r²SCAN gives Ge replacing Mg in MgO (magnesium oxide) (uncharged) an off-center displacement of Ge of 0.00 angstrom.

r²SCAN gives Ge replacing Zn in ZnInGaO4 (indium gallium zinc oxide) in R3m (ordered structure, +2 charge state) an off-center displacement of Ge of 0.02 angstrom.